At the RPBE ΔSCF on r2SCAN+rVV10 geometries level, an N atom (bonded to 2 C and Ti; N-C 1.45 Å, N-Ti 1.99 Å) of intact adsorbed Ti(NMe2)4 on clean (110)-oriented RuAl surface (adsorbed at an areal density of 1.00/nm²) (remark: not checked against measurements; the hole is probably overscreened in this small cell; a charge-transfer final state, so the main line may lie higher) shows a ΔE_B(N 1s) vs. gas-phase Ti[N(CH3)2]4 (N bonded to 2 C and Ti) after adding Φ of the adsorbate-free surface to the Fermi-referenced E_B of -0.51 eV.
According to DFT (PBEsol), a nickel vacancy in B2 NiAl in Pm-3m, cubic (remark: not checked against measurements) has an isotropic elastic dipole (positive for lattice expansion) of -3.3 eV.